{"formula": "tin arsenide", "sg": "#107", "case": "(100) slab, t_film = 9.9 Å", "xc": "r2SCAN meta-GGA", "average nearest-neighbour interatomic distance [Å]": 2.688, "film thickness (nucleus to nucleus) [Å]": 7.835, "closest atom–atom distance [Å]": 2.666}
{"formula": "ordered W0.5Mo0.5S2", "sg": "#7", "case": "two-dimensional (2D) nanosheet, layer count 2", "xc": "HSE06+D3", "average nearest-neighbour interatomic distance [Å]": 2.385, "vertical distance between the top and bottom atoms [Å]": 9.428, "mean interlayer spacing ⟨d⟩ [Å]": 6.322}
{"formula": "Zr2WGe2", "sg": "#127", "case": "(100) slab, t_film = 13.6 Å", "xc": "r2SCAN meta-GGA", "average nearest-neighbour interatomic distance [Å]": 2.657, "film thickness (nucleus to nucleus) [Å]": 12.52, "closest atom–atom distance [Å]": 2.546}
{"formula": "YPt2Pd3", "sg": "#166", "case": "(0001) slab, t_film = 21.1 Å", "xc": "r2SCAN meta-GGA", "average nearest-neighbour interatomic distance [Å]": 2.797, "film thickness (nucleus to nucleus) [Å]": 19.20, "closest atom–atom distance [Å]": 2.768}
{"formula": "LuAu3", "sg": "#59", "case": "(100) slab, t_film = 7.4 Å", "xc": "r2SCAN meta-GGA", "average nearest-neighbour interatomic distance [Å]": 2.905, "film thickness (nucleus to nucleus) [Å]": 5.045, "closest atom–atom distance [Å]": 2.885}
{"formula": "PdPtGe", "sg": "#129", "case": "(100) slab, t_film = 3.8 Å", "xc": "r2SCAN meta-GGA", "average nearest-neighbour interatomic distance [Å]": 2.470, "film thickness (nucleus to nucleus) [Å]": 1.970, "closest atom–atom distance [Å]": 2.461}
{"formula": "wolframite-type zinc molybdate", "case": "(110) slab, t_film = 3.6 Å", "xc": "HSE06 hybrid DFT", "average nearest-neighbour interatomic distance [Å]": 1.772, "film thickness (nucleus to nucleus) [Å]": 3.477, "closest atom–atom distance [Å]": 1.701}
{"formula": "NpTe", "sg": "Fm-3m", "case": "(110) surface, 6.5 Å film", "xc": "GGA-PBEsol", "average nearest-neighbour interatomic distance [Å]": 3.010, "film thickness (nucleus to nucleus) [Å]": 4.597, "closest atom–atom distance [Å]": 2.961}
{"formula": "CsY2TlSe4", "sg": "P-6m2", "case": "(11-20) surface, 8.3 Å film", "xc": "r2SCAN meta-GGA", "average nearest-neighbour interatomic distance [Å]": 2.898, "film thickness (nucleus to nucleus) [Å]": 7.463, "closest atom–atom distance [Å]": 2.692}
{"formula": "rubidium tetrachlorochromate(II)", "sg": "#139", "case": "(001) slab, t_film = 7.9 Å", "xc": "r2SCAN meta-GGA", "average nearest-neighbour interatomic distance [Å]": 2.718, "film thickness (nucleus to nucleus) [Å]": 4.867, "closest atom–atom distance [Å]": 2.433}
{"formula": "Au6Sn3Bi", "sg": "#36", "case": "(100) slab, t_film = 9.3 Å", "xc": "GGA-PBEsol", "average nearest-neighbour interatomic distance [Å]": 2.800, "film thickness (nucleus to nucleus) [Å]": 8.105, "closest atom–atom distance [Å]": 2.750}
{"formula": "TaRh3", "sg": "#194", "case": "(0001) slab, t_film = 11.0 Å", "xc": "r2SCAN meta-GGA", "average nearest-neighbour interatomic distance [Å]": 2.638, "film thickness (nucleus to nucleus) [Å]": 8.764, "closest atom–atom distance [Å]": 2.590}
{"formula": "PbFe2SnO6", "sg": "Pmn21", "case": "(010) surface, 11.0 Å film", "xc": "GGA-PBEsol", "remark": "not the ground state", "average nearest-neighbour interatomic distance [Å]": 1.969, "film thickness (nucleus to nucleus) [Å]": 9.643, "closest atom–atom distance [Å]": 1.838}
{"formula": "CoVO4", "sg": "#12", "case": "(100) slab, t_film = 5.5 Å", "xc": "HSE06 hybrid DFT", "average nearest-neighbour interatomic distance [Å]": 1.755, "film thickness (nucleus to nucleus) [Å]": 4.049, "closest atom–atom distance [Å]": 1.610}
{"formula": "Sc8RuCu2", "sg": "#12", "case": "(110) slab, t_film = 13.4 Å", "xc": "r2SCAN meta-GGA", "average nearest-neighbour interatomic distance [Å]": 2.593, "film thickness (nucleus to nucleus) [Å]": 12.97, "closest atom–atom distance [Å]": 2.404}
{"formula": "MgIn2", "sg": "P-62m", "case": "(10-10) surface, 14.5 Å film", "xc": "r2SCAN meta-GGA", "average nearest-neighbour interatomic distance [Å]": 3.077, "film thickness (nucleus to nucleus) [Å]": 13.18, "closest atom–atom distance [Å]": 2.985}
{"formula": "Mg4PtCu", "sg": "#97", "case": "(100) slab, t_film = 9.6 Å", "xc": "r2SCAN meta-GGA", "average nearest-neighbour interatomic distance [Å]": 2.638, "film thickness (nucleus to nucleus) [Å]": 8.375, "closest atom–atom distance [Å]": 2.610}
{"formula": "Y6AlSb2", "sg": "#189", "case": "(10-10) slab, t_film = 21.2 Å", "xc": "r2SCAN meta-GGA", "average nearest-neighbour interatomic distance [Å]": 3.098, "film thickness (nucleus to nucleus) [Å]": 19.30, "closest atom–atom distance [Å]": 3.006}
{"formula": "Ba2CdAsBi", "sg": "#36", "case": "(100) slab, t_film = 9.4 Å", "xc": "HSE06 hybrid DFT", "average nearest-neighbour interatomic distance [Å]": 2.953, "film thickness (nucleus to nucleus) [Å]": 7.312, "closest atom–atom distance [Å]": 2.633}
{"formula": "Cs2BiF6", "sg": "#225", "case": "(111) slab, t_film = 21.5 Å", "xc": "r2SCAN meta-GGA", "average nearest-neighbour interatomic distance [Å]": 2.373, "film thickness (nucleus to nucleus) [Å]": 18.47, "closest atom–atom distance [Å]": 2.124}
{"formula": "Au2AgZn", "sg": "#123", "case": "(110) slab, t_film = 4.2 Å", "xc": "r2SCAN meta-GGA", "average nearest-neighbour interatomic distance [Å]": 2.687, "film thickness (nucleus to nucleus) [Å]": 2.630, "closest atom–atom distance [Å]": 2.637}
{"formula": "ordered Cd0.4Zn0.6S0.6Se0.4", "sg": "#44", "case": "(100) slab, t_film = 7.9 Å", "xc": "HSE06 hybrid DFT", "average nearest-neighbour interatomic distance [Å]": 2.382, "film thickness (nucleus to nucleus) [Å]": 6.493, "closest atom–atom distance [Å]": 2.292}
{"formula": "AgCuNiSn", "sg": "#166", "case": "(10-10) slab, t_film = 3.8 Å", "xc": "r2SCAN meta-GGA", "average nearest-neighbour interatomic distance [Å]": 2.520, "film thickness (nucleus to nucleus) [Å]": 4.529, "closest atom–atom distance [Å]": 2.474}
{"formula": "Ta5Nb4Ru", "sg": "P4/mmm", "case": "(101) surface, 9.5 Å film", "xc": "r2SCAN meta-GGA", "average nearest-neighbour interatomic distance [Å]": 2.718, "film thickness (nucleus to nucleus) [Å]": 8.692, "closest atom–atom distance [Å]": 2.490}
{"formula": "Nb2W8Mo", "sg": "#12", "case": "(001) slab, t_film = 20.5 Å", "xc": "r2SCAN meta-GGA", "average nearest-neighbour interatomic distance [Å]": 2.704, "film thickness (nucleus to nucleus) [Å]": 19.54, "closest atom–atom distance [Å]": 2.569}
{"formula": "MgZn2", "sg": "#15", "case": "(001) slab, t_film = 12.1 Å", "xc": "r2SCAN meta-GGA", "average nearest-neighbour interatomic distance [Å]": 2.725, "film thickness (nucleus to nucleus) [Å]": 9.974, "closest atom–atom distance [Å]": 2.700}
{"formula": "NaLiSeO4", "sg": "#82", "case": "(100) slab, t_film = 5.3 Å", "xc": "HSE06 hybrid DFT", "average nearest-neighbour interatomic distance [Å]": 1.761, "film thickness (nucleus to nucleus) [Å]": 3.246, "closest atom–atom distance [Å]": 1.632}
{"formula": "Sc3Ir2Zn", "sg": "#123", "case": "(101) slab, t_film = 12.1 Å", "xc": "r2SCAN meta-GGA", "average nearest-neighbour interatomic distance [Å]": 2.702, "film thickness (nucleus to nucleus) [Å]": 10.89, "closest atom–atom distance [Å]": 2.561}
{"formula": "In2Ga3Sb5", "sg": "I-4m2", "case": "(100) surface, 6.7 Å film", "xc": "HSE06 hybrid DFT", "average nearest-neighbour interatomic distance [Å]": 2.713, "film thickness (nucleus to nucleus) [Å]": 5.185, "closest atom–atom distance [Å]": 2.656}
{"formula": "IrGe2", "sg": "#225", "case": "(110) slab, t_film = 4.2 Å", "xc": "r2SCAN meta-GGA", "average nearest-neighbour interatomic distance [Å]": 2.466, "film thickness (nucleus to nucleus) [Å]": 1.985, "closest atom–atom distance [Å]": 2.466}
{"formula": "palladium phosphide sulfide", "sg": "#198", "case": "(001) slab, t_film = 8.7 Å", "xc": "GGA-PBEsol", "average nearest-neighbour interatomic distance [Å]": 2.200, "film thickness (nucleus to nucleus) [Å]": 7.012, "closest atom–atom distance [Å]": 2.095}
{"formula": "Sb2AsS2", "sg": "C2/m", "case": "sheet, 1 layer", "xc": "HSE06+D3", "average nearest-neighbour interatomic distance [Å]": 2.428, "vertical distance between the top and bottom atoms [Å]": 2.762, "a-axis lattice constant [Å]": 3.904, "b [Å]": 23.25}